Computed values

Within HSE06, Ba2B2O5 in P21/c is found to have a calculated band-gap energy of 5.74 eV.